DFT results

rock-salt SrS (Fm-3m), at 1.5 GPa | PBE+D3 | me* 0.44 m_e